DFT results

Q: What does r2SCAN meta-GGA give for orthorhombic SnSe [#62] (carriers: holes, per-atom: 0.02)?
A: The superconducting critical temperature T$_c$ at a hole concentration of 0.02 per atom in r2SCAN is 0.0 K, the r2SCAN superconducting transition temperature from anisotropic theory with 0.02 holes per atom is 0.0 K, the EPC constant λ at a p-type doping level of 0.02 holes/atom (r2SCAN) is 0.16 and the logarithmic average phonon frequency ω$_{log}$ at 0.02 holes per atom in r2SCAN is 8.1 meV.

Task: estimate the TASK result for cubic NbFeSb [#216].
Answer: calculated TASK lowest direct band gap minus fundamental band gap 0.67 eV

Task: estimate the r2SCANh result for CuAlSeS [I212121].
Answer: static ε$_r$ 7.9

Task: estimate the r2SCAN meta-GGA result for HfZrC [Imma].
Answer: density 9.21 g/cm³, energy above the lowest-energy combination of other phases 13 meV/atom and DOS(E$_F$) 0.31 per eV per atom

Task: estimate the anisotropic Eliashberg theory in r2SCAN result for rhombohedral Tb$_2$SeS [#166].
Answer: anisotropic Eliashberg T$_c$ (r2SCAN) 0.3 K

Q: What does G₀W₀@r2SCAN give for hexagonal YAl$_3$Ge$_3$ [#194] (start: r²SCAN)?
A: The excited-electron lifetime at 2 eV from one-shot GW is 15.0 fs, the λ$_{IMFP}$ of electrons at an energy of 2 eV (G0W0) is 5.9 nm, the G0W0 quasiparticle lifetime of holes 2 eV below the Fermi level is 11.2 fs, the inelastic mean free path (IMFP) of 2 eV holes from G₀W₀ is 5.4 nm and the λ$_{IMFP}$ of electrons at an energy of 5 eV (G0W0) is 1.8 nm.

Q: What does G₀W₀@r2SCAN (with r2SCAN's spin-orbit coupling added) give for tetragonal Zr$_3$GeO$_8$ [#121]?
A: The calculated smallest direct gap from G0W0 with spin-orbit coupling is 6.34 eV and the smallest vertical gap minus band gap by single-shot GW including spin-orbit effects is 0.19 eV.

Task: estimate the Boltzmann equation in r2SCAN result for tetragonal TaVO$_4$ [#109].
Answer: relative coherence contribution to the lattice thermal conductivity at 300 K (BTE, r2SCAN) 4.93 % and average relative linewidth ⟨Γ/ω⟩ at 300 K from the r2SCAN phonon Boltzmann equation 1.77 %

Task: estimate the DFT (PBEsol) result for a (212)-oriented surface of tetragonal NaIn$_2$Ga [#123].
Answer: work function Φ 3.58 eV

Q: What does r2SCAN meta-GGA give for orthorhombic TiWNi$_6$ [#25]?
A: The total magnetic moment per atom is 0.00 μ_B/atom.

Q: What does r2SCAN meta-GGA give for a (001)-oriented surface of tetragonal Y$_5$AlS$_4$ [#87]?
A: The specific surface energy is 0.70 J m-2.

Q: What does r2SCAN+D4 give for rhombohedral HgHfS$_2$ [#166]?
A: The total magnetic moment per atom is 0.00 μ_B/atom.

Q: What does r2SCAN+DMFT at 600 K with a fixed double counting give for Mn4RuGa5 [P4/mmm]?
A: The relative change in ρ at one-tenth of the assumed scattering rate is 12 %, the DMFT power factor in the paramagnetic state at 600 K is 0.1 μW/(cm K²) and the paramagnetic DMFT electronic thermal conductivity at 600 K is 9.1 W/(m·K).

Task: estimate the r2SCAN meta-GGA result for tetragonal Fe$_8$Co [#139].
Answer: ΔE$_f$ -0.06 eV atom⁻¹

Q: What does HSE06 hybrid DFT give for Bi4TeS5 [C2/m]?
A: The calculated band gap is 1.02 eV.

Task: estimate the an independent-particle absorption spectrum (r2SCAN, shifted to HSE06's gap) result for monoclinic GaAl$_2$Sb$_3$ [#9] (gap: HSE06, wavelength: 1550, thickness: 500).
Answer: calculated offset of the absorption edge above E$_g$ 0.27 eV, refractive index n (λ = 1550 nm) 3.37 and 1550 nm birefringence 0.006